Ti4CN3 [C2/m], +2.4% biaxial strain in the (001) plane by PET-OMat-S (machine-learned potential) → cell volume per atom 10.1 Å3/atom
SnSSe [P3m1, trigonal], ε_biax = -1.2% in the (0001) plane by r²SCAN+D3(BJ) → strain energy E_s 3.426 meV per atom, direction-averaged in-plane stress σ_ip (positive for tension) -1.852 GPa
ZnAu2SiS4 [I-42m, tetragonal] by DFT-PBEsol (remark: doubtful: the gap is so narrow that the bands may be inverted) → electron effective mass 0.08 mₑ
Zr2HfO6 [P-3m1] by MACE-MPA-0 (machine-learned potential) → softest optical mode frequency at q = 0 (negative if unstable) 83.77 cm^-1